{"formula": "C49 TiSi2(001) surface", "sg": "Cmcm", "case": "3.6 Å film", "xc": "PBEsol", "surface energy per unit area [J m-2]": 2.0}
{"formula": "L10 AuAg(110) surface", "case": "10.3 Å film", "xc": "PBE", "surface energy per unit area [J m-2]": 0.9}
{"formula": "stishovite (SiO2)", "case": "(110) slab, 14.8 Å film", "xc": "SCAN", "remark": "doubtful: it includes the strain energy of another functional's geometry", "surface energy per unit area [J m-2]": 1.5, "measured": "SiO2 (amorphous): mean surface energy = 0.27 J/m² (surface enthalpy)"}
{"formula": "TiGeO4", "sg": "Cmmm", "case": "(010) surface, 12.9 Å film", "xc": "MACE-MPA-0+D3(BJ) (machine-learned potential)", "surface energy per unit area [J m-2]": 1.1}
{"formula": "rhombohedral ScInO3(0001) surface", "sg": "R-3", "case": "19.4 Å film", "xc": "LDA", "remark": "doubtful: it includes the strain energy of another functional's geometry", "surface energy per unit area [J m-2]": 1.3}
{"formula": "hexagonal Co2AsI(11-20) surface", "sg": "P-6m2", "case": "7.2 Å film", "xc": "PBEsol", "surface energy per unit area [J m-2]": 0.6}
{"formula": "monoclinic WCrSi4(100) surface", "sg": "C2/m", "case": "7.7 Å film", "xc": "rev-vdW-DF2", "remark": "doubtful: it includes the strain energy of another functional's geometry", "surface energy per unit area [J m-2]": 2.5}
{"formula": "trigonal Pd2In3(0001) surface", "sg": "P-3m1", "case": "5.6 Å film", "xc": "SevenNet-l3i5 (machine-learned potential)", "surface energy per unit area [J m-2]": 0.6}
{"formula": "orthorhombic TiMo(010) surface", "sg": "Cmmm", "case": "9.2 Å film", "xc": "LDA", "remark": "doubtful: it includes the strain energy of another functional's geometry", "surface energy per unit area [J m-2]": 2.5}
{"formula": "trigonal CdZn3S2Se2(11-20) surface", "sg": "P3m1", "case": "10.0 Å film", "xc": "PET-OMat-S+D3(BJ) (machine-learned potential)", "surface energy per unit area [J m-2]": 0.5}
{"formula": "tetragonal HfZrN2(110) surface", "sg": "P4/mmm", "case": "9.1 Å film", "xc": "PBE", "surface energy per unit area [J m-2]": 1.5}
{"formula": "rutile WO2", "sg": "P42/mnm", "case": "(001) surface, 5.3 Å film", "xc": "PBE", "remark": "doubtful: it includes the strain energy of another functional's geometry", "surface energy per unit area [J m-2]": 1.2}
{"formula": "monoclinic TaW2Si6(100) surface", "sg": "C2/m", "case": "11.9 Å film", "xc": "PBEsol", "surface energy per unit area [J m-2]": 2.6}
{"formula": "trigonal CoAuAl3(11-20) surface", "sg": "P3m1", "case": "8.2 Å film", "xc": "PBE", "remark": "doubtful: it includes the strain energy of another functional's geometry", "surface energy per unit area [J m-2]": 1.4}
{"formula": "monoclinic TaMoGe2Si2(100) surface", "sg": "C2/m", "case": "12.2 Å film", "xc": "PBE", "remark": "doubtful: it includes the strain energy of another functional's geometry", "surface energy per unit area [J m-2]": 1.7}
{"formula": "hexagonal ZrN(10-10) surface", "sg": "P6_3/mmc", "case": "8.3 Å film", "xc": "PBE", "surface energy per unit area [J m-2]": 2.0}